First-principles data

With r2SCAN+rVV10, we obtain for the reaction O-H* + InMe3 → O-InMe2* + CH4 (first ligand exchange) on α-quartz SiO2(10-10) with 7.6 vicinal silanols per nm² (1.31 nm² cell) (remark: this method missed its lab check on barriers) an activation barrier (from the adsorbed state) of 0.37 eV, a transition-state energy (relative to the separated reactants) of -0.43 eV, a reverse barrier (from the adsorbed products) of 1.91 eV and an overall barrier (largest rise from any state to a later one, desorption included) of 0.37 eV.
With HSE06, we obtain for Cl on O's site next to interstitial F in monoclinic ZrO2 (P21/c) (charge +1, spin 1/2, on the O site with 3 Zr at a mean 2.09 Å, about C1 symmetry, nucleus: O with 3 Zr at 2.05 to 2.16 Å, 4.6 Å from the atom with the most spin) (remark: this charge is never the stable one) an isotropic ¹⁷O hyperfine coupling a of -6.64 MHz, an axial ¹⁷O hyperfine coupling b (A∥ = a + 2b) of -6.20 MHz, a quadrupole coupling eQVzz/h of ¹⁷O of -1.00 MHz, a field-gradient asymmetry η of 0.63, a net spin on the atom (in its Voronoi cell) of 0.037 electrons and a net s spin on the atom (in its PAW sphere) of 0.001 electrons.
Calculations on Ni in solid solution in NbC (Fm-3m) (rich limits from the elemental reference phases or the onset of spontaneous vacancy formation, neglecting secondary compound phases) with optB86b-vdW on r2SCAN geometries (remark: not checked against measurements; this route is in doubt) yield an equilibrium activation energy of diffusion as an interstitial, from its most stable site (Nb-rich) of 4.67 eV and an equilibrium activation energy of diffusion as an interstitial, from its most stable site (C-rich) of 4.55 eV.
With ωB97M-V//ωB97X-D3(BJ), we obtain for the gas-phase dissociation TaCl4(dmae)⁺ → TaCl4 + dmae⁺ (rearranged) (dmae: 2-dimethylaminoethoxo) (remark: not checked against measurements) a dissociation energy at 0 K of 0.22 eV.
With rev-vdW-DF2, we obtain for the band of the skeletal bend at C bonded to O, Ru and two W (mixed with the symmetric Ru-C stretch of CH2 bonded to C and Ru; 2 modes per cell) at the reacting site after the step Ru(dmbd)(CO)3 → Ru(dmbd)(CO)2* + CO* (dmbd = 2,3-dimethylbutadiene) on bare W(110) (1.1 nm² cell) (remark: such values missed their lab check in r2SCAN+rVV10; the product may have lower forms) a harmonic wavenumber (intensity-weighted mean) of 364 cm-1.
With PBEsol, we obtain for the band of the Ge-Cl stretch of Cl bonded to Ge (one mode per cell) at the reacting site after the step MoO2Cl2 → MoO2Cl* + Cl* on bare Ge(100), with buckled dimers (p(2×2)) (1.3 nm² cell) (remark: not checked against measurements; the product may have lower forms) an infrared intensity (per cell, field normal to the surface) of 4.7 km/mol.
Calculations on interstitial O at the metastable form of the coincidence interface of NiAl(110) with N-terminated wurtzite AlN(000-1) (areal solute density 1/0.93 nm⁻², commensurate 8:11 surface cells, θ = 12.4°, ε(AlN) = 3.7%, -2.7%) with r2SCAN (remark: not checked against measurements; an idealized interface, with no sites tried inside the AlN; the clean interface may be only metastable; it's nearly two separate defects in one place) yield a segregation energy from an interstitial site in bulk NiAl (negative if bound) (most stable site) of -3.07 eV.
With r2SCAN, we obtain for an O atom (bonded to 1 In and 2 Ga; 3.84 Å from the defect) at an O vacancy (charge +2; the missing O was bonded to 2 In and 1 Ga; nearest metals Ga at 2.6 Å, In at 2.6 Å, In at 2.8 Å, In at 3.2 Å and In at 3.4 Å) in amorphous In-Ga-O with In:Ga = 2:1 (remark: such values missed their lab check; a learned potential made the glass; includes a lasting rearrangement of the glass) a quadrupole coupling C_Q of ¹⁷O of -3.02 MHz and a field-gradient asymmetry η of 0.43.
Calculations on an O vacancy near the interface of HfO2/SiO2 on Si(001) (model 2) (1.0 Å into the amorphous SiO2 from interface 3, the second interface of SiO2 with HfO2, at a site bonded to 2 Si, Fermi level at the VBM of Si, against O2 molecules) with HISS (remark: one site in one model; not checked against measurements) yield a formation energy (charge +1) of 6.52 eV and a formation energy (charge 0) of 6.09 eV.
With r2SCAN, we obtain for the N-Ni pair (N(Si)–Niᵢ) in diamond cubic Si (Fd-3m) (net spin moment: 0 μB for charge +1, 1 μB for charge 0, metastable defect configuration for charge 0) (remark: such values missed their lab check) an emission width at 0 K (electron capture at charge +1) of 0.10 eV.
Calculations on the aqueous cleavage of the Si-O bond of Si(OH)F2-OSiH3 (a cluster model of SiO2) by HF (4 further explicit waters, etchant at 1 mol/L, associative path) with DLPNO-CCSD(T)/CBS//B3LYP-D4 plus ωB97M-V/SMD solvation (remark: this method missed its lab check) yield a Gibbs energy of the reactant complex relative to the separated reactants (25 °C) of 24.6 kJ/mol, a Gibbs energy of the first transition state relative to the separated reactants (Si-F forms and H transfer, 25 °C) of 49.1 kJ/mol, a Gibbs energy of the intermediate relative to the separated reactants (adduct, 25 °C) of 12.5 kJ/mol, a Gibbs energy of the second transition state relative to the separated reactants (Si-O breaks and H transfer, 25 °C) of 33.3 kJ/mol and a Gibbs energy of the product complex relative to the separated reactants (25 °C) of 26.4 kJ/mol.
Calculations on an In atom (bonded to 6 O; 3.79 Å from the defect) at an O vacancy (charge 0; the missing O was bonded to 3 In; nearest metals In at 1.5 Å, In at 2.3 Å, In at 2.8 Å, In at 3.8 Å and In at 3.9 Å) in amorphous oxide with a metal composition of In:Ga:Zn = 4:1:1 with r2SCAN (remark: not checked against measurements; a learned potential made the glass; includes a lasting rearrangement of the glass; with the core hole its sign may differ) yield an initial-state In 1s binding-energy shift (relative to its element's mean in the defect-free film) of -0.62 eV and an initial-state In 1s binding-energy shift (relative to the same atom without the defect) of -0.10 eV.
With r2SCAN molecular dynamics, we obtain for the recoil ejection of Mg from the surface of clean MgO(100) after replacing O with 2 Cl at 0.7 nm⁻² (Mg given 12.66 eV along the outward surface normal, 4 Mg-O and 1 Mg-Cl bonds to the rest of the surface, Δz = 2.45 Å below the highest atom, 1.41 nm² cell, 0 K, single run) a kinetic energy of the Mg along the normal (at 5.43 fs) of 11.87 eV, a kinetic energy of the Mg along the normal (at 11.16 fs) of 10.11 eV, a kinetic energy of the Mg along the normal (at 16.38 fs) of 8.23 eV, a kinetic energy of the Mg along the normal (at 23.49 fs) of 5.84 eV, a kinetic energy of the Mg along the normal (at 32.1 fs) of 3.84 eV and a kinetic energy of the Mg along the normal (at 40.68 fs) of 2.87 eV.
Calculations on a free-standing 0.95 nm diameter [0001] nanowire of VSi2 (P6222) (36 atoms per repeat, as V12Si24, 300 K, current along the wire, by projection on atomic spheres) with r2SCAN (remark: magnetic here, unlike the bulk, perhaps spuriously) yield a share of the ballistic conductance (on the undercoordinated atoms) of 79.0 %.
With HSE06, we obtain for interstitial oxygen near the interface between amorphous SiO₂ and the underlying amorphous InGaZnO₄ (in the amorphous InGaZnO₄ layer, 5.7 Å away from interface 1, +2 state bound to 1 In + 1 O + 1 Zn, -2 state to 2 Ga + 1 In + 1 Zn) (remark: one site in one model; a metastable level; not converged with the cell's size; an unsure charge correction; its depth differs with its charge; this method missed its lab check) a transition level above valence band of amorphous InGaZnO4 (+2/+1) of 1.53 eV, a transition level below conduction band of amorphous InGaZnO4 (+2/+1) of 1.09 eV, a transition level above valence band of amorphous SiO2 (+2/+1) of 2.71 eV and a transition level below conduction band of amorphous SiO2 (+2/+1) of 4.76 eV.
With HSE06 ΔSCF on r2SCAN+rVV10 geometries, we obtain for a surface Hf atom (bonded to 6 O, and to S of the adsorbate; 1.1 Å below the adsorbate-free surface's top heavy atom) beside intact adsorbed MeSH on clean m-HfO₂(-111) (coverage = 0.76/nm2) (remark: its lab check passed, but had no case like this; its calibration, in a metal, may not carry over; at best metastable, as a reacted form is lower; less sure for a transition metal in a compound) a core-level Hf 4f7/2 binding energy (from the vacuum level of the adsorbate-free surface, calibrated to one measured line) of 21.72 eV.
Calculations on a Cl atom (bonded to Hf; one of 2 alike) of intact adsorbed HfCl4 on (10-10)-oriented GaN whose outermost Ga atoms each carry one NH₂ and whose outermost N atoms each carry one H (coverage = 1.01/nm2) with r2SCAN ΔSCF on r2SCAN+rVV10 geometries (remark: its lab check passed, but had no case like this) yield a core-level Cl 2p3/2 binding energy (from the vacuum level of the adsorbate-free surface, calibrated to one measured line) of 202.50 eV.
Calculations on the O-O pair (Oᵢ–Oᵢ) in InGaZnO₄ (P2/m) (ordered cations, spin moment of 1 μB in the -1 charge state and 0 μB in the -2 charge state) with DD-r2SCAN + one-dimensional multiphonon theory with HSE06 coupling (remark: one charge is never the lowest (negative U); the pair isn't bound at some charges; other routes probably dominate; such values missed their lab check badly, and real capture can be far faster) yield a direct multiphonon capture cross-section at 300 K (electron capture at charge -1) of 1.1e-18 cm².
Calculations on atomic H adsorbed on Al/Ni-terminated NiAl(110) precovered with 2.4 acac per nm² (1.64 nm² cell, acac: acetylacetonate) with r2SCAN+rVV10//rev-vdW-DF2 (remark: the same calculation in rev-vdW-DF2 missed its lab check on clean surfaces; the layer rearranges into a lower form than its reference) yield a formation energy (against H2(g)) of -0.56 eV.
Calculations on the Li-Ti pair (Li(Ga)–Ti(Ga)) in beta-Ga₂O₃ (charge +1, spin 1, on the Ga site with 4 O at a mean 1.84 Å and the Ga site with 6 O at a mean 2.00 Å, about C1 symmetry, nucleus: O with 3 Ga at 1.85 to 2.01 Å, 2.48 Å from the atom with the most spin) with r2SCAN on HSE06 geometries yield a quadrupole coupling eQVzz/h of ¹⁷O of 2.54 MHz and a net spin on the atom (in its Voronoi cell) of 0.172 electrons.
Calculations on an In atom (with a share of the trapped electrons; neighbours O at 2.10, 2.38 and 2.54 Å; nearest metal Ga at 3.04 Å; 2.52 Å from the defect) at an O vacancy holding one H (charge -1; as H on metal; the missing O was bonded to 1 In and 3 Ga; nearest metals Ga at 1.7 Å, Ga at 1.9 Å, Ga at 2.2 Å, In at 2.5 Å and Ga at 3.4 Å) in amorphous In-Ga-O with In:Ga = 1:2 with LAK ΔSCF on r2SCAN geometries (remark: not checked against measurements; a learned potential made the glass; it may ionize in a larger cell; metals trap two of the electrons, and in HSE06 such forms are almost never as stable as charge +1; without the cell's charged background, about 0.2 eV higher per unit of positive charge) yield a core-level In 3d binding-energy shift (relative to its element's mean in the defect-free film) of -1.06 eV.
Calculations on a-HfO₂/a-SiO₂ interface with a nearby oxygen vacancy (2.0 Å deep in a-HfO₂, measured from interface 1) with HSE06 (remark: one site in one model; a metastable level; the defect moves or rebonds away from this site; a nearby site is lower; a lower state of another sort isn't counted; a lower structure may be missing; this method missed its lab check) yield a transition level above valence band of amorphous HfO2 (+2/+1) of 4.36 eV.
Calculations on 2H-WS2 (P63/mmc) with Zr on 4.17% of the W sites (7.7×10²⁰ cm⁻³) (bulk layered crystal, periodic array of neutral dopants, at the undoped r2SCAN+rVV10 lattice, no spin-orbit coupling) with HSE06 on r2SCAN+rVV10 geometries (remark: not checked against measurements) yield an energy of the conduction valley at 0.25 of the way from K to H relative to the band edge (undoped host) of 0.122 eV and a change on doping in the energy of the conduction valley at 0.25 of the way from K to H relative to the band edge of 0.036 eV.
With rev-vdW-DF2, we obtain for MoOCl₃ adsorbed on the Mo(110) surface precovered with 10.7 × 10^14 O atoms/cm² (surface cell area 1.12 nm²) (remark: the layer rearranges into a higher form than its reference, and a lower one may exist; an adsorbed state may be short-lived; it may split as it lands; a ligand has nearly left the adsorbed molecule; the layer has a lower arrangement that the search missed) a shortest bond from adsorbate Mo to surface Mo of 2.61 Å, a shortest bond from adsorbate Cl to surface Mo of 2.53 Å, a shortest bond from adsorbate O to surface Mo of 2.07 Å, a longest Mo-Cl bond length within the adsorbate of 2.95 Å and a Mo-O bond length within the adsorbate of 2.00 Å.